{"formula": "amorphous oxide with a metal composition of In:Ga:Zn = 4:1:1", "case": "In atom (neighbours O at 2.06, 2.25, 2.26, 2.27 and 2.29 Å; H at 1.83 Å; nearest metal Zn at 3.12 Å; 1.83 Å from the defect) at interstitial H (charge -1; as H on metal; nearest metals In at 1.8 Å, In at 2.0 Å, In at 2.9 Å, In at 3.0 Å and Ga at 3.0 Å)", "xc": "r2SCAN meta-GGA", "remark": "such values missed their lab check, which had only other elements; a learned potential made the glass; usually not the lowest form at this charge", "quadrupole coupling C_Q of ¹¹⁵In [MHz]": -333, "field-gradient asymmetry η": 0.26}
{"formula": "low quartz (silicon(IV) oxide)", "case": "Nb at the Si position (Nb_Si), net spin 1 μB at charge 0 and 2 μB at charge -1", "xc": "HISS + one-dimensional multiphonon theory with HSE06 coupling", "remark": "other routes probably dominate; such values missed their lab check badly, and real capture can be far faster", "direct multiphonon capture cross-section at 300 K (electron capture at charge 0) [cm²]": 5e-19}
{"formula": "amorphous In-Ga oxide (In:Ga = 1:5)", "case": "O atom (bonded to 1 In and 2 Ga; 2.53 Å from the defect) at an O vacancy holding two H (charge 0; as two H on metals; the missing O was bonded to 3 Ga; nearest metals Ga at 2.0 Å, Ga at 2.0 Å, Ga at 2.5 Å, Ga at 3.2 Å and Ga at 3.6 Å)", "xc": "LAK on r2SCAN geometries", "remark": "such values missed their lab check; a learned potential made the glass", "quadrupole coupling C_Q of ¹⁷O [MHz]": 5.58}
{"formula": "amorphous indium gallium oxide with an atomic In:Ga ratio of 1:2", "case": "Ga atom (neighbours O at 1.83, 1.93, 1.93 and 2.21 Å; H at 1.61 Å; nearest metal Ga at 3.03 Å; 1.61 Å from the defect) at an O vacancy holding one H (charge 0; as H on metal; the missing O was bonded to 1 In and 3 Ga; nearest metals Ga at 2.1 Å, In at 2.1 Å, Ga at 2.3 Å, Ga at 2.4 Å and Ga at 3.3 Å)", "xc": "r2SCAN meta-GGA", "remark": "a learned potential made the glass; this form is never the stable one in HSE06", "net s spin on the atom (in its PAW sphere) [electrons]": 0.038, "net p spin on the atom (in its PAW sphere) [electrons]": 0.040, "net d spin on the atom (in its PAW sphere) [electrons]": 0.004}
{"formula": "unpassivated Ru(0001) surface", "case": "reaction OMe* → H2C=O* + H* (ligand's decomposition on a metal; following MeOH → OMe* + H), 1.01 nm² cell", "xc": "r2SCAN+rVV10", "remark": "not checked against measurements", "reaction energy [eV]": -0.04}
{"formula": "the gas-phase reaction GaMe2(NEt2) → GaHMe2 + EtN=CHMe", "xc": "CCSD(T)//PBE0-D3(BJ)", "remark": "not checked against measurements", "reaction enthalpy at 298 K [kJ/mol]": 127.2}
{"formula": "La atom dissolved interstitially in amorphous La2O3", "case": "charge +3, Fermi level at mid-gap, mean over cells' lowest sites", "xc": "DD-PBE0 on r2SCAN geometries", "remark": "not checked against measurements; a learned potential made the glass; the glass settled further in some cells", "solution energy (against a free La atom) [eV]": -9.95}
{"formula": "aqueous HO2⁻ etch step that breaks the Ti-O bond of the TiO2 model cluster Ti(OH)3-OTi(OH)3 but not the etchant's O-O bond", "case": "3 further explicit waters, etchant at 1 mol/L, a path on which the metal first binds the new group", "xc": "LC-ωPBE-D3(BJ)/SMD//B3LYP-D4", "remark": "this method missed its lab check; the change with temperature is unreliable; the metal has fewer neighbors than in many solids, so may react far more easily than its film; the metal may hold too few waters; ωB97M-V's barriers on metals are below measured ones; forms with a further bridge, which can be much lower, were left out", "log10 of the Eyring rate per bond in s⁻¹ (80 °C, 1 mol/L of etchant)": 6.4}
{"formula": "Sn replacing Ga, plus added H, near the interface of an amorphous HfO2 layer on amorphous InGa3Zn2O8", "case": "1.4 Å into the amorphous InGa3Zn2O8 from interface 1", "xc": "r2SCAN meta-GGA", "remark": "one site in one model; shallow levels aren't counted; the passivant doesn't stay bonded at the defect; includes a wider rearrangement of the stack", "stable charge across the gap of amorphous InGa3Zn2O8 [e]": 2}
{"formula": "amorphous oxide with a metal composition of In:Ga:Zn = 5:1:6", "case": "O atom (bonded to 1 In, 1 Ga and 2 Zn; 2.67 Å from the defect) at an O vacancy holding one H (charge +1; as H on metal; the missing O was bonded to 1 In, 1 Ga and 1 Zn; nearest metals Zn at 1.8 Å, Ga at 2.0 Å, In at 2.7 Å, Zn at 3.3 Å and Zn at 3.4 Å)", "xc": "r2SCAN meta-GGA", "remark": "not checked against measurements; a learned potential made the glass; without the cell's charged background, about 0.2 eV higher per unit of positive charge; with the core hole its sign may differ", "initial-state O 1s binding-energy shift (relative to its element's mean in the defect-free film) [eV]": 0.37, "initial-state O 1s binding-energy shift (relative to the same atom without the defect) [eV]": 0.13}
{"formula": "aqueous scission of the germanium–oxygen bond in GeCl2(OH)-OGeH3 (a molecular model for GeO2) by HF in the presence of H3O⁺", "case": "3 further explicit waters, etchant at 1 mol/L, its parts already together, associative path", "xc": "ωB97M-V/C-PCM//B3LYP-D4", "remark": "this method missed its lab check; no saddle was found, so a constrained structure stands in for it", "Gibbs energy of the third transition state relative to the separated reactants (Ge-O breaks, 25 °C) [kJ/mol]": 23.8}
{"formula": "Ti atom dissolved interstitially in amorphous Ti47N33O20", "case": "relaxed from the largest voids, mean over sites", "xc": "r2SCAN meta-GGA", "remark": "a learned potential made the glass", "Bader charge of Ti (at the easiest hop's saddle) [e]": 1.62, "Bader volume of Ti (at the easiest hop's saddle) [Å³]": 9.8, "magnetic moment of Ti (at the easiest hop's saddle) [μB]": 0.3, "distance from Ti to its nearest atom (at the easiest hop's saddle) [Å]": 1.95}
{"formula": "gas-phase reaction Ta(NEt2)5 → Ta(NHEt)(NEt2)4 + C2H4", "xc": "r2SCAN-D4//PBE0-D3(BJ)", "remark": "not checked against measurements", "activation enthalpy at 298 K (one step) [kJ/mol]": 277.1}
{"formula": "amorphous oxide with a metal composition of In:Ga:Zn = 2:1:1", "case": "O atom (bonded to 2 In, 1 Ga and 1 Zn; 2.66 Å from the defect) at an O vacancy (charge 0; the missing O was bonded to 1 In and 2 Ga; nearest metals Ga at 1.6 Å, Ga at 1.6 Å, In at 2.1 Å, Zn at 3.2 Å and In at 3.2 Å)", "xc": "r2SCAN meta-GGA", "remark": "such values missed their lab check; a learned potential made the glass", "quadrupole coupling C_Q of ¹⁷O [MHz]": -2.03, "field-gradient asymmetry η": 0.46}
{"formula": "amorphous InGaZnO4 quenched at 270 K/ps", "case": "O atom (bonded to 1 In and 3 Zn; 3.04 Å from the defect) at interstitial H (charge +1; as a hydroxyl; nearest metals Ga at 2.4 Å, Zn at 2.4 Å, Zn at 2.6 Å, Zn at 2.9 Å and Zn at 3.2 Å)", "xc": "r2SCAN meta-GGA", "remark": "such values missed their lab check; a learned potential made the glass", "quadrupole coupling C_Q of ¹⁷O [MHz]": 1.20, "field-gradient asymmetry η": 0.78}
{"formula": "single Pd atom on suspended monolayer h-BN with a B monovacancy, 6% biaxial tension applied", "xc": "HSE06+rVV10 on r2SCAN+rVV10 geometries", "remark": "the same calculation in r2SCAN+rVV10 missed its lab check", "binding energy (at its deepest site, against the free atom, positive if bound) [eV]": 5.67, "energy relative to the free atom (at the transition state for passing through) [eV]": -5.11, "energy relative to an adatom on the pristine sheet (at its deepest site) [eV]": -4.39, "energy relative to an adatom on the pristine sheet (at the transition state for passing through) [eV]": -3.83}